Os₇Ta₄Si₆ [#229] by DFT (PBE) -> volume 14.8 Å³/atom
Au₄Rb [#63] by r2SCAN meta-GGA -> volume 31.9 Å³/atom
Ta2V2CrOs3 [Pm], no spin by r2SCAN meta-GGA -> density 15.39 g/cm³, cohesive energy 6.86 eV/atom, states at Fermi level 0.78 per eV per atom
NaGeTaO₅ [#15] by DFT (PBE) -> formation energy -2.28 eV/atom
Al₂LiSbO₆ [#146] by r2SCAN meta-GGA -> volume 9.4 Å³/atom
InZn₂CuS₄ [#115] by HSE06 hybrid DFT -> volume 21.2 Å³/atom
HfOSe [#198] by HSE06 hybrid DFT -> theoretical least direct gap 4.18 eV
HfSi [Pm-3m] by r2SCAN meta-GGA -> formation energy -0.20 eV/atom [lab value: HfSi (Pnma): formation enthalpy = -34 kcal/mol (298 K, listed as formation energy)]
CdClF [#166] by r2SCAN meta-GGA -> formation energy -1.85 eV/atom
Ba2CrRuO6 [P-3m1] by r2SCAN meta-GGA -> largest atomic moment 2.01 μB, magnetisation 0.00 T, lead of parallel spins over the best other order -221 meV per magnetic atom
Sr2LaTaO6 [P21/c] by HSE06 hybrid DFT -> theoretical least direct gap 5.53 eV
spinel Cr₂CdO₄ by r2SCAN+U -> formation energy -2.12 eV/atom